- A15 Nb3Pt, Ni_{Pt}, substitution level 1/8: HSE06 substitution energy E_sub 1.82 eV